Calculated properties

When hydrogen interstitial close to the amorphous HfO2/amorphous Al2O3 interface (2.3 Å from interface 2 in a-HfO2, bonded to 1 O for q = +1 and to 2 Hf for q = -1) is calculated with TASK (remark: one site in one model; a metastable level in HSE06; the H stays a proton, with its electrons on the stack's own atoms; its depth differs with its charge; the same calculation in HSE06 missed its lab check), the Fermi level above the amorphous HfO2 VBM at which charge states 0 and -1 have equal formation energy is 1.77 eV.

When the gas-phase reaction [BCl2Br]2 → 2 BCl2Br is calculated with ωB97M-V//PBE0-D3(BJ) (remark: not checked against measurements; the dimer is a loose pair), the Δ_dissH(298 K) is 10.0 kJ/mol, the Δ_rG (298 K, 1 bar) is -35 kJ/mol, the Δ_rG (500 K, 1 bar) is -70 kJ/mol and the Δ_rG (700 K, 1 bar) is -106 kJ/mol.

When the reaction [C5H13O2Si]* + Mo(PhEt)2 → [C5H13O2Si]Mo(PhEt)* + PhEt (Mo(PhEt)2 = bis(ethylbenzene)molybdenum) at a full inhibitor layer of trimethoxy(propyl)silane (bound by Si(nPr)(OMe)3 + H* → SiC5H13O2* + CH4O; 2.8 per nm²) on amorphous SiO2 surface with an OH density of 4.1 nm⁻² (1.45 nm² supercell) is calculated with optB88-vdW//r²SCAN+rVV10 (remark: not checked against measurements; from a constrained structure, not a true saddle; one patch of a glass that a learned potential made; the slab has a lower form), the E_TS relative to the separated reactants is 1.79 eV and the surface reaction barrier starting from the adsorbed state is 2.75 eV.

When interstitial O at the asymmetric 53° grain boundary (12 -10 -2 3)/(-4 -6 10 13) in hcp Ru (site ranked 83 of 161 from the most stable by a learned potential, 0.77 solute atoms per nm²) is calculated with PBEsol (remark: not checked against measurements), the binding energy relative to the solute's most stable bulk Ru site, negative when bound is -1.02 eV.

When the band of the scissor of NH2 bonded to Ga (the 4th highest in wavenumber of 4 such; 3 modes per cell) on (0001) surface of GaN with three quarters of the outermost gallium atoms bonded to NH2 and the remainder to NH3 (cell area 1.0 nm²) is calculated with PBEsol (remark: the slab has an unscreened polarization field), the mean harmonic wavenumber weighted by IR intensity is 1452 cm^-1.

When the initial uptake of WCl5 with no inhibitor on bare W(110) versus amorphous Si3N4 with 4.3 NH2 and 4.3 NH per nm² (precursor at 10 Pa) is calculated with transition-state theory on r²SCAN+rVV10 (no better than guessing on published processes) (remark: this method missed its lab check on sticking probabilities; first steps on ideal surfaces, not a film's selectivity; one patch of a glass that a learned potential made; the slab has a lower form; this approach missed its lab check on selectivity; uptake on W(110) may be too high), the log10 of the relative uptake rate on W(110) versus Si3N4 at 250 °C is 0.0, the log10 of the relative uptake rate on W(110) versus Si3N4 at 400 °C is 0.0 and the log10 of the relative uptake rate on W(110) versus Si3N4 at 550 °C is 0.0.

When an O atom (bonded to 2 In and 2 Zn; 3.09 Å from the defect) at an O vacancy holding two H (charge +2; as one H on metal and a hydroxyl; the missing O was bonded to 2 In and 2 Zn; nearest metals In at 2.0 Å, Zn at 2.1 Å, In at 2.7 Å, Zn at 3.3 Å and Zn at 3.4 Å) in amorphous In-Zn-O with In:Zn = 2:1 is calculated with LAK on r²SCAN geometries (remark: such values missed their lab check; a learned potential made the glass), the nuclear quadrupole coupling constant C_Q of ¹⁷O is -1.75 MHz.

We ran r²SCAN+rVV10 on rutile TiO2 with 3 Ga for Ti and 1 interstitial Ga in 12 formula units (lowest arrangement found, stress-free, space group P1) (remark: not checked against measurements; the rutile cell can't hold a distortion that may lower it) and found that its effective number of neighbours coordinating gallium is 5.8 and its largest deviation of O from its ideal lattice site is 0.22 Å.

We ran optB88-vdW//rev-vdW-DF2 on CH3CCH_ads → CH3CC_ads + H_ads on aluminum-terminated RuAl(100) (remark: the same calculation in rev-vdW-DF2 missed its lab check; the program warned about an electronic state) and found that its energy barrier for the surface reaction from the adsorbed initial state is 1.06 eV.

When a surface Al atom (bonded to 6 Ni and 4 Al, and to Cl of the adsorbate; level with the adsorbate-free surface's top heavy atom; one of 2 alike) beside reacted SOCl2 (split into OS (on Al and Ni) and 2 × Cl (on Al and Ni)) on clean NiAl(110) (adsorbate coverage of 1.08 per nm²) is calculated with r²SCAN+rVV10 (remark: other products may be lower), the distance from Al to its nearest bonded Ni neighbour is 2.42 Å, the d_max(Al–Ni) is 2.56 Å, the minimum Al–Al bond length is 2.79 Å, the length of the longest aluminum–aluminum bond is 2.97 Å and the surface–adsorbate Al–Cl bond length is 2.59 Å.

We ran r²SCAN+rVV10 on the reaction Si-CH3 + HF → Si-F + CH4 of one molecule with one Si-CH3 bond in a-SiCN:H with 39 at.% H (modeled as Si36N22C28H54) (one bond picked for low TS energy, initial length 1.87 Å, attacked Si coordination: 2 N + 2 C, leaving C coordination: 3 H + 1 Si (110°, 111°, 113° to the bond), values at the TS) (remark: the glass is a bond-switching model; other bonds change too) and found that its imaginary frequency ν‡ with the rest of the glass network frozen is 389 cm^-1, its Si–C distance (attacked atom to leaving atom) is 2.12 Å, its Si–F distance (attacked atom to the molecule's F) is 2.75 Å, its distance between the attacking molecule's fluorine and the transferring hydrogen is 1.32 Å and its internuclear distance r from the migrating H to the leaving-group C is 1.25 Å.

When a freestanding (111)-oriented HfO2 thin film 5 cation layers thick, cut from the ferroelectric orthorhombic Pca2_1 phase (c as the polar axis, uptake of 3 NH3 per surface in a 45 Å² cell) is calculated with r²SCAN+rVV10 (remark: not checked against measurements; includes the effect of the field from its faces' net charge), the slab energy in excess of the bulk crystal and free NH3 at 0 K, divided by the total area of both surfaces is 0.548 J m-2, the E_form from bulk monoclinic P21/c and free molecular NH3 at 0 K is 198.4 meV per cation and the adsorption energy per NH3 relative to the bare film (negative if favorable) is -1.136 eV.

We ran r²SCAN+rVV10//rev-vdW-DF2 on the dissociation of adsorbed CHCHCCH into adsorbed CHCCHC and H on Cu(111) (remark: not checked against measurements) and found that its Δ_rE for separately adsorbed species is 0.95 eV.

When N adsorption on bare β-Si3N4(0001) (0.67 adsorbates per nm²) is calculated with RPBE-D3//r²SCAN+rVV10 (remark: not checked against measurements; the surface is metastable, as it has a lower form), the adsorption energy E_ads (negative = exothermic) is -3.81 eV and the E_ads (vs. ½ N2) is 1.25 eV.

When a suspended 0.81 nm diameter [100]-oriented nanowire of niobium arsenide (NbAs) (I4_1md) (Nb5As5 per period, 10 atoms in total) is calculated with RPBE on rescaled r²SCAN geometries (remark: this method missed its lab check on elements' work functions), the workfunction ϕ is 4.02 eV.

When an O atom (of a hydroxyl; neighbours In at 2.15 Å (which has 5 O), In at 2.18 Å (6 O), In at 2.43 Å (7 O); H at 0.978 Å; 0.98 Å from the defect) at interstitial H (charge +1; as a hydroxyl; nearest metals In at 2.6 Å, In at 2.7 Å, In at 2.8 Å, Ga at 2.8 Å and Zn at 2.9 Å) in amorphous InGaZnO4 cooled from the melt at 270 K/ps is calculated with r²SCAN ΔSCF (remark: a learned potential made the glass; includes a lasting rearrangement of the glass; without the cell's charged background, about 0.2 eV higher per unit of positive charge), the core-electron binding energy shift ΔCEBE of O 1s from the O mean in the defect-free film is 1.39 eV.

When H on N's site in Al7BN8 (Cm) (an ordered alloy, on the 2a site with 1 B + 3 Al neighbours at a mean 1.83 Å) is calculated with HSE06 (remark: the host's gap may be too narrow), the transition level ε(0/2+) measured from the VBM is 2.90 eV and the transition level ε(0/2+) measured down from the CBM is 2.16 eV.

When the gas-phase reaction MoF5(NCO) → MoF5 + NCO is calculated with r²SCAN-D4//PBE0-D3(BJ) (remark: not checked against measurements), the BDE_298 is 276.0 kJ/mol.

We ran PBEsol + non-self-consistent spin-orbit coupling on rescaled r²SCAN geometries on a freestanding (100) thin film (t = 0.41 nm) of gold (Au) (Fm-3m) (number of atomic layers: 2, T: 300 K, transport axis: [011]) (remark: not checked against measurements) and found that its G_ball/W (ΔE_F = -0.2 eV) is 5.14 G₀/nm, its G_ball/W (ΔE_F = -0.1 eV) is 5.26 G₀/nm, its G_ball/W (ΔE_F = +0.1 eV) is 5.48 G₀/nm and its G_ball/W (ΔE_F = +0.2 eV) is 5.59 G₀/nm.

When an As_Ge center in diamond-cubic germanium (Fd-3m) (defect charge of +1) is calculated with PBEsol (remark: the host's gap nearly or wholly closes in this functional), the As self-force constant (same in all directions) is 10.0 eV/Å².

When a La_Mg center in B1 magnesia (μ_i = μ_i(pure element) for every species) is calculated with HSE06 (remark: a lower state may be missing; a hybrid suits this metal reservoir poorly; not checked against measurements), the ΔH_f (E_F = E_VBM + E_g/2) is 2.05 eV, the defect charge state q (E_F at midgap) is 1 e and the formation energy at the VBM for charge state +1 is -1.22 eV.

We ran unimolecular rate theory on ωB97M-V//PBE0-D3(BJ) on gaseous AlF3 (10 Pa diluted in 100 Pa N2) (remark: this method missed its lab check on main-group rates) and found that its log10 of the upper-bound overall first-order rate of one-step unimolecular decomposition in s⁻¹ at 100 °C is -75.3, its log10 of the upper-bound overall first-order rate of one-step unimolecular decomposition in s⁻¹ at 200 °C is -56.6, its log10 of the upper-bound overall first-order rate of one-step unimolecular decomposition in s⁻¹ at 300 °C is -44.4 and its log10 of the upper-bound overall first-order rate of one-step unimolecular decomposition in s⁻¹ at 400 °C is -35.9.

We ran r2SCAN on Al-substituted polar orthorhombic HfO2 with Al on 6.25% of cation sites and 1.56% of the O sites vacant to compensate it (in-plane lattice fixed to the polar phase's (111) plane at -1% biaxial strain, most stable orientation of this phase, one Hf30Al2O63 special quasirandom structure) (remark: not checked against measurements) and found that its shortest edge length of the pseudo-cubic unit cell is 4.999 Å, its middle pseudocubic lattice parameter is 5.023 Å and its largest pseudocubic lattice parameter is 5.224 Å.

We ran harmonic transition-state theory on RPBE//rev-vdW-DF2 on the reaction HiPr-amd* → iPr-amd* + H* on Si-terminated NiSi2(111) (HiPr-amd: N,N'-diisopropylacetamidine, iPr-amd: N,N'-diisopropylacetamidinate) and found that its log10 k_fwd (s⁻¹) at 200 °C is 5.9, its log10 k_fwd (s⁻¹) at 300 °C is 7.1, its log10 k_fwd (s⁻¹) at 400 °C is 8.0, its log10 of the reverse rate coefficient in s⁻¹ per surface site at 300 °C, for unit coverages of the reacting species is 6.4 and its log10 γ at 300 °C, γ = reaction probability per gas-surface collision is -13.5.